## Cs2Ag2UTe4 in C2/m
r²SCAN+rVV10 results
valence band effective density of states Nv at 300 K: 2.1e+19 cm⁻³
splitting between the top valence band and the next same-spin band: 0.33 eV
depth of the opposite-spin valence-band top below the VBM: 0.18 eV

## C6H20CuN10 in P-1
r²SCAN+rVV10 results
valence band effective density of states Nv at 300 K: 6.6e+20 cm⁻³
splitting between the top valence band and the next same-spin band: 0.51 eV
depth of the opposite-spin valence-band top below the VBM: 0.35 eV